Calculated properties

compound; system; theory; remark; result
reaction Ni(CH2CHCH)* → Ni* + CH2CHCH* on Ni-terminated δ-Ni2Si(100) (axes b < a < c) precovered with 8.6 SiCl per nm²; slab cell with a surface area of 1.05 nm²; RPBE//rev-vdW-DF2; "this method puts whole depositions too far uphill; the layer rearranges into a higher form than its reference, and a lower one may exist; the layer rearranges into a lower form than its reference; the surface itself rearranges; the layer has a lower arrangement that the search missed"; reaction energy E_rxn, non-interacting separate adsorbates 1.75 eV
protolysis reaction GaF₃(g) + CH₃C(O)OH(g) → Ga(CH₃C(O)O)F₂(g) + HF(g); -; CCSD(T)//ωB97X-D3(BJ); "the same calculation in ωB97M-V missed its lab check on activation energies; the saddle lies below the separated products; its basis overbinds saddles with such heavy atoms, so the barrier is probably too low"; Δ‡H at 298 K (singlet PES, referenced to separated reactants) -74.4 kJ mol⁻¹
a-In–Ga–Zn–O with cation ratio In:Ga:Zn = 1:2:1; Zn atom (bonded to 4 O at 1.92 to 2.21 Å), quenched structure 8, no defects; LAK on r2SCAN geometries; "such values missed their lab check; a learned potential made the glass"; ⁶⁷Zn C_Q 33.2 MHz
SiH₃CH₃* → SiH₂CH₃* + H*, Ni/Si-terminated NiSi(111), 1.9 Me-amd nm⁻² precoverage; 1.54 nm² cell, Me-amd: N,N'-dimethylacetamidinate; RPBE//rev-vdW-DF2; "not checked against measurements; the layer rearranges into a higher form than its reference, and a lower one may exist; the search may have missed a lower arrangement of the layer"; reaction energy E_rxn, non-interacting separate adsorbates -1.24 eV
monoclinic HfO2(001) on amorphous SiO2; "Hf atom (bonded to 6 O at 2.01 to 2.23 Å; 2.2 Å from the defect's centre; 4.0 Å into the monoclinic HfO2 from the interface) at an O vacancy (charge 0; 2.5 Å into the monoclinic HfO2 from the interface) in a stack"; r2SCAN ΔSCF on HSE06 geometries; "atoms' shifts narrowly missed their lab check; one small model of the interface; the frozen core made Hf's shifts 21% too large in test molecules"; Hf 4f core-level shift relative to the mean binding energy inside the defect-free monoclinic HfO₂ -0.65 eV
a-In–Ga–Zn–O with cation ratio In:Ga:Zn = 3:2:1; "O atom (bonded to 3 In and 1 Ga; 3.98 Å from the defect) at interstitial H (charge -1; as a hydroxyl; nearest metals Zn at 2.2 Å, Zn at 2.4 Å, Zn at 2.5 Å, In at 3.0 Å and In at 3.1 Å)"; HSE06 on r2SCAN geometries; "such values missed their lab check; a learned potential made the glass; the structure isn't a minimum in HSE06; it may ionize in a larger cell; metals trap two of the electrons, and in HSE06 such forms are almost never as stable as charge +1; the sign means little, as η is near 1"; NQCC C_Q for ¹⁷O -2.61 MHz
fourth intermediate in the aqueous oxidation of the Ge-Si bond of Ge(OH)F2-SiH3 (a cluster model of SiGe) by H2O2; "3 further explicit waters, etchant at 1 mol/L, multistep oxidation; at this point: with the bond broken and nothing in its place"; B3LYP-D4/C-PCM; -; Ge–Si(leaving group) distance 5.512 Å
6-atom zinc cluster on the bare (001) face of β-Mo₂N; no reaction with the surface; PBEsol; the same calculation in r2SCAN+rVV10 missed its lab check; energy change on going from the flat-lying to the heaped or upright form 1.17 eV
Si(110) with a monolayer of H (one on each outermost Si atom); etch step (*Si)(*SiH)2Si(OH) + H2O(g) + NH3(g) → (*SiH)2Si(OH)2 + *SiH + NH3(g) (H2O breaking the Si-Si back bond, with NH3 as the proton's relay), A_cell = 1.25 nm²; HSE06-D3(BJ)//r2SCAN+rVV10 with a ωB97M-V cluster correction; "r2SCAN+rVV10 missed its lab check on barriers; a higher saddle may lie on the way; the saddle covers only a later part of the step"; "activation energy E_a with respect to the adsorbed reactant state 1.67 eV; transition-state energy relative to the separated reactants 0.85 eV"
the reaction CO* → C* + O* on Mo(110) precovered with 10.7 F per nm²; 1.12 nm² cell; harmonic transition-state theory on r2SCAN+rVV10//rev-vdW-DF2; "the same calculation in rev-vdW-DF2 missed its lab check on clean surfaces' barriers; the layer has a lower arrangement that the search missed"; base-10 logarithm of the per-site reverse rate constant in s⁻¹ at 300 °C and unit coverages -13.9
In₂O₃ glass; reaction In-O + H2 → In-H + H-O of one molecule with one In-O bond, for one 2.23 Å bond chosen as representative, with 6 O around the In under attack and 4 In around the leaving O, at 101°, 103° and 114° to the bond; r2SCAN+rVV10; "not checked against measurements; a learned potential made the glass; other bonds change too; the search is unsure in glasses with a metal"; energy of the pre-reaction complex relative to the gas-phase molecule and the bare glass 1.19 eV
Ge(111) with a monolayer of H (one on each outermost Ge atom); "etch step (*Ge)2GeF2 + HF(g) + HF(g) → (*Ge)GeF3 + *GeH + HF(g) (HF breaking the Ge-Ge back bond, with a second HF as the proton's relay; once the site has reacted with 1 HF), A_cell = 1.25 nm²"; r2SCAN+rVV10; -; "ZPE correction to the activation energy from the adsorbed state -0.17 eV; zero-point vibrational energy (ZPVE) contribution to the transition state energy relative to isolated reactants -0.01 eV; ΔZPE for co-adsorption of both molecules prior to reaction 0.16 eV; ZPE correction to the reaction energy (separated reactants → separated products) 0.01 eV"